Calculated properties

| formula | case | functional | remark | singlet–triplet splitting ΔEST (singlet minus triplet, no ZPE) [eV] |
|---|---|---|---|---|
| gaseous W(O)H⁻ | triplet, anion of: hydridooxotungsten | B2GP-PLYP-D3(BJ)//ωB97X-D3(BJ) | the singlet is spin-contaminated, so the true gap is probably about twice this; spin-contaminated | 0.29 |